First-principles data

We ran r²SCAN on Co₅Pt₇ [Cm, monoclinic] and found that its site magnetic moment (max.) is 2.23 μB, its volume magnetization μ0M is 0.89 T, its abs((N_↑ − N_↓)/(N_↑ + N_↓)) at EF is 42 % and its FM stabilisation energy against the most favourable competing order is 20 meV per magnetic atom. We ran r²SCAN on ThIr₂As [Cmcm, orthorhombic] and found that its bulk elastic modulus is 185 GPa. When the (110) surface of Cu2CdO4 [I41/a] is calculated with r2SCAN+U+rVV10 (remark: may be polar), the surface energy per unit area is 1.7 J/m². We ran the study of a defect (r2SCAN+rVV10, against HSE06's band edges) on the point defect As_Se in SiSe₂ [I4̄2d, tetragonal] and found that its defect formation energy E_f (EF at midgap, most favorable chemical potentials) is 0.94 eV. We ran r²SCAN on Ru₄Pt₃ [Pnma, orthorhombic] and found that its calculated band gap is 0.0 eV. When a neutral In vacancy in Mg9In14GeS32 [Cmm2] (In-rich) is calculated with r²SCAN, the defect formation energy is 4.8 eV. When BaSc₇Sb₄S₄ [Pmmm, orthorhombic] is calculated with GGA-PBEsol, the modulus of rigidity (G) is 43 GPa and the modulus of elasticity in tension is 110 GPa. We ran r²SCAN on NdHoSiO₄Te [Pbcm, orthorhombic] and found that its modulus of rigidity (G) is 61 GPa and its modulus of elasticity in tension is 156 GPa.